| Formula | Space group | System | Method | ΔH$_{sol}$(B on C site) [eV] | Solution energy of B on the C site at saturation [eV] | B_C defect relaxation volume ΔV$_{rel}$ [Å3] |
|---|---|---|---|---|---|---|
| Hf$_{5}$Al$_{2}$C$_{3}$ | R$\bar{3}$m, No. 166 | B at infinite dilution | r²SCAN | -0.64 | 0.79 | 4.0 |
| Ti$_{2}$V$_{2}$C$_{3}$ | C2/m, No. 12 | B at infinite dilution | r²SCAN | -0.30 | 1.29 | 2.1 |
| α-Ti$_{3}$AlC$_{2}$ | - | B at infinite dilution | r²SCAN | -0.47 | 1.08 | 3.6 |
| Hf$_{3}$Al$_{3}$C$_{5}$ | P6$_{3}$/mmc, No. 194 | B at infinite dilution | r²SCAN | -0.17 | 0.61 | 3.3 |
| Ta$_{5}$NbC$_{4}$ | C2/m, No. 12 | B at infinite dilution | r²SCAN | -0.56 | 0.57 | 2.0 |
| ScC | Pnma | dilute B solute | r²SCAN | 0.16 | 1.33 | 4.0 |
| Hf$_{3}$ZrC$_{2}$ | R$\bar{3}$m, No. 166 | B at infinite dilution | r²SCAN | -1.38 | 0.21 | 3.6 |
| Ti$_{2}$V$_{3}$C$_{4}$ | C2/m, No. 12 | B at infinite dilution | r²SCAN | -0.50 | 0.90 | 1.5 |